Compound  Symmetry  Functional  Result
rhombohedral ScNiGe₂  #166  r²SCAN  Ge 4p electron count per atom (filled states) 3.0; occupied Ge 4p band center relative to the Fermi level -3.80 eV
LiCuIn2Te4  I-4  r2SCAN+rVV10  Cu 3d electron count per atom (filled states) 9.8; occupied Cu 3d band center relative to the valence band maximum -1.80 eV; In 5s electron count per atom (filled states) 1.1; occupied In 5s band center relative to the valence band maximum -6.15 eV; In 5p electron count per atom (filled states) 1.7; Te 5s electron count per atom (filled states) 1.7
orthorhombic LuRuH₄  #40  r²SCAN  Lu 5d electron count per atom (filled states) 2.0; occupied Lu 5d band center relative to the Fermi level -4.98 eV; Lu 4f electron count per atom (filled states) 14; occupied Lu 4f band center relative to the Fermi level -5.82 eV; Ru 4d electron count per atom (filled states) 7.5; occupied Ru 4d band center relative to the Fermi level -3.33 eV
CaZr2N3  Immm  r²SCAN  Zr 4d electron count per atom (filled states) 2.4; occupied Zr 4d band center relative to the Fermi level -4.25 eV; N 2p electron count per atom (filled states) 4.2; occupied N 2p band center relative to the Fermi level -4.24 eV
SrIr4Si2  P42/mnm  r²SCAN  Ir 5d electron count per atom (filled states) 8.1; occupied Ir 5d band center relative to the Fermi level -3.25 eV; Si 3p electron count per atom (filled states) 2.9; occupied Si 3p band center relative to the Fermi level -4.22 eV
triclinic KMnTiS₃  #2  r²SCAN  S 3p electron count per atom (filled states) 4.9; occupied S 3p band center relative to the valence band maximum -3.60 eV
Rh2InSn  I4/mmm  r²SCAN  Sn 5s electron count per atom (filled states) 1.2; occupied Sn 5s band center relative to the Fermi level -8.77 eV; Sn 5p electron count per atom (filled states) 2.5; occupied Sn 5p band center relative to the Fermi level -4.66 eV
orthorhombic Mg₁₄TiVO₁₆  #47  r2SCAN+U  Ti 3d electron count per atom (filled states) 2.7; occupied Ti 3d band center relative to the valence band maximum -1.88 eV; V 3d electron count per atom (filled states) 3.6; occupied V 3d band center relative to the valence band maximum -2.14 eV; O 2p electron count per atom (filled states) 5.5; occupied O 2p band center relative to the valence band maximum -5.98 eV
Y6PdAl  I4/mmm  r²SCAN  Y 4d electron count per atom (filled states) 2.0; occupied Y 4d band center relative to the Fermi level -1.24 eV; Pd 4d electron count per atom (filled states) 9.3; occupied Pd 4d band center relative to the Fermi level -3.17 eV; Al 3p electron count per atom (filled states) 2.4; occupied Al 3p band center relative to the Fermi level -1.92 eV
orthorhombic CuGaTeSe  #24  r2SCAN+rVV10  Cu 3d electron count per atom (filled states) 9.8; occupied Cu 3d band center relative to the valence band maximum -2.17 eV; Ga 4s electron count per atom (filled states) 1.1; occupied Ga 4s band center relative to the valence band maximum -7.62 eV; Ga 4p electron count per atom (filled states) 1.8; Te 5s electron count per atom (filled states) 1.7
tetragonal TiNi₁₄Sn  #123  r²SCAN  Ti 3d electron count per atom (filled states) 2.9; occupied Ti 3d band center relative to the Fermi level -2.71 eV; Ni 3d electron count per atom (filled states) 8.8; occupied Ni 3d band center relative to the Fermi level -2.21 eV; Sn 5s electron count per atom (filled states) 1.4; occupied Sn 5s band center relative to the Fermi level -9.19 eV
monoclinic C₃H₇N₃O₃S  #14  r2SCAN+rVV10  N 2p electron count per atom (filled states) 3.5; occupied N 2p band center relative to the valence band maximum -5.33 eV; S 3p electron count per atom (filled states) 1.3; occupied S 3p band center relative to the valence band maximum -5.47 eV
orthorhombic TlCuThSe₃  #63  r2SCAN+rVV10  Th 5f electron count per atom (filled states) 0.6; occupied Th 5f band center relative to the valence band maximum -1.41 eV; Se 4p electron count per atom (filled states) 4.5; occupied Se 4p band center relative to the valence band maximum -2.43 eV
cubic Sc₂Ir  #227  r²SCAN  Sc 3d electron count per atom (filled states) 1.8; occupied Sc 3d band center relative to the Fermi level -1.80 eV; Ir 5d electron count per atom (filled states) 8.2; occupied Ir 5d band center relative to the Fermi level -2.70 eV
BaCaAu2P2  P-3m1  r²SCAN  Ba 5p electron count per atom (filled states) 6.0; occupied Ba 5p band center relative to the Fermi level -14.24 eV; Au 5d electron count per atom (filled states) 9.7; occupied Au 5d band center relative to the Fermi level -5.55 eV; P 3p electron count per atom (filled states) 4.5; occupied P 3p band center relative to the Fermi level -3.55 eV
cubic Cu₂O₃  #206  r²SCAN  Cu 3d electron count per atom (filled states) 9.0; occupied Cu 3d band center relative to the Fermi level -3.24 eV; O 2p electron count per atom (filled states) 4.9; occupied O 2p band center relative to the Fermi level -3.88 eV
orthorhombic K₂RuONBr₅  #62  r2SCAN+rVV10  N 2p electron count per atom (filled states) 2.6; occupied N 2p band center relative to the valence band maximum -8.06 eV; Br 4p electron count per atom (filled states) 5.5; occupied Br 4p band center relative to the valence band maximum -1.88 eV
rhombohedral Ca₄NiO₆  #167  r2SCAN+U  Ni 3d electron count per atom (filled states) 8.0; occupied Ni 3d band center relative to the valence band maximum -3.49 eV; O 2p electron count per atom (filled states) 5.2; occupied O 2p band center relative to the valence band maximum -1.66 eV
NiCu5Ga2  Pbam  r²SCAN  Ni 3d electron count per atom (filled states) 8.9; occupied Ni 3d band center relative to the Fermi level -1.85 eV; Cu 3d electron count per atom (filled states) 9.7; occupied Cu 3d band center relative to the Fermi level -3.44 eV; Ga 4s electron count per atom (filled states) 1.3; occupied Ga 4s band center relative to the Fermi level -7.30 eV
C11H17CoNO7S2  C2/c  r2SCAN+rVV10  C 2p electron count per atom (filled states) 2.7; occupied C 2p band center relative to the valence band maximum -6.26 eV; O 2p electron count per atom (filled states) 4.8; occupied O 2p band center relative to the valence band maximum -4.66 eV; S 3p electron count per atom (filled states) 2.7; occupied S 3p band center relative to the valence band maximum -5.82 eV
monoclinic BaPtP  #14  r2SCAN+rVV10  Ba 5p electron count per atom (filled states) 6.0; occupied Ba 5p band center relative to the Fermi level -13.96 eV; Pt 5d electron count per atom (filled states) 9.1; occupied Pt 5d band center relative to the Fermi level -3.97 eV; P 3p electron count per atom (filled states) 4.2; occupied P 3p band center relative to the Fermi level -3.70 eV
tetragonal BaSr₄Fe₅O₁₅  #123  r2SCAN+U  Ba 5p electron count per atom (filled states) 5.9; occupied Ba 5p band center relative to the Fermi level -10.16 eV; Fe 3d electron count per atom (filled states) 5.6; occupied Fe 3d band center relative to the Fermi level -6.03 eV; O 2p electron count per atom (filled states) 5.1; occupied O 2p band center relative to the Fermi level -2.51 eV
K2MgGeTe4  I-42m  r2SCAN+rVV10  K 3p electron count per atom (filled states) 6.0; occupied K 3p band center relative to the valence band maximum -13.72 eV; Ge 4s electron count per atom (filled states) 1.4; occupied Ge 4s band center relative to the valence band maximum -8.75 eV; Ge 4p electron count per atom (filled states) 2.5; Te 5s electron count per atom (filled states) 1.8
trigonal CsRbSeO₃  #164  r²SCAN  Cs 5p electron count per atom (filled states) 6.0; occupied Cs 5p band center relative to the valence band maximum -6.96 eV; Rb 4p electron count per atom (filled states) 6.0; occupied Rb 4p band center relative to the valence band maximum -9.24 eV; Se 4p electron count per atom (filled states) 2.2; occupied Se 4p band center relative to the valence band maximum -4.37 eV
ScSb2S4Br  C2/m  r2SCAN+rVV10  Sc 3d electron count per atom (filled states) 1.6; Sb 5s electron count per atom (filled states) 1.9; occupied Sb 5s band center relative to the valence band maximum -7.99 eV; Sb 5p electron count per atom (filled states) 2.4; S 3p electron count per atom (filled states) 4.6; occupied S 3p band center relative to the valence band maximum -2.43 eV
tetragonal Pd₁₄SnTe  #123  r²SCAN  Pd 4d electron count per atom (filled states) 9.3; occupied Pd 4d band center relative to the Fermi level -2.54 eV; Sn 5s electron count per atom (filled states) 1.3; occupied Sn 5s band center relative to the Fermi level -8.30 eV; Sn 5p electron count per atom (filled states) 2.4; occupied Sn 5p band center relative to the Fermi level -4.26 eV
rhombohedral Ba₂La₂CoW₂O₁₂  #166  r2SCAN+U  Co 3d electron count per atom (filled states) 7.1; occupied Co 3d band center relative to the valence band maximum -2.58 eV; W 5d electron count per atom (filled states) 3.0; occupied W 5d band center relative to the valence band maximum -5.32 eV; O 2p electron count per atom (filled states) 5.0; occupied O 2p band center relative to the valence band maximum -3.33 eV
trigonal NaTe₃  #165  r2SCAN+rVV10  Te 5s electron count per atom (filled states) 1.9; occupied Te 5s band center relative to the valence band maximum -10.83 eV; Te 5p electron count per atom (filled states) 4.3; occupied Te 5p band center relative to the valence band maximum -2.42 eV
tetragonal Ti₂AlSi₂  #127  r²SCAN  Ti 3d electron count per atom (filled states) 3.1; occupied Ti 3d band center relative to the Fermi level -2.01 eV; Al 3p electron count per atom (filled states) 2.3; occupied Al 3p band center relative to the Fermi level -4.45 eV; Si 3p electron count per atom (filled states) 3.0; occupied Si 3p band center relative to the Fermi level -4.03 eV
trigonal Rb₂HfAs₂S₆  #147  r2SCAN+rVV10  S 3p electron count per atom (filled states) 4.7; occupied S 3p band center relative to the valence band maximum -1.98 eV
orthorhombic Mo₂N  #59  r²SCAN  Mo 4d electron count per atom (filled states) 4.8; occupied Mo 4d band center relative to the Fermi level -3.23 eV; N 2p electron count per atom (filled states) 4.0; occupied N 2p band center relative to the Fermi level -6.34 eV
orthorhombic FrAu₂As  #63  r2SCAN+rVV10  Au 5d electron count per atom (filled states) 9.7; occupied Au 5d band center relative to the valence band maximum -3.61 eV; As 4s electron count per atom (filled states) 1.7; occupied As 4s band center relative to the valence band maximum -11.06 eV; As 4p electron count per atom (filled states) 4.1; occupied As 4p band center relative to the valence band maximum -2.81 eV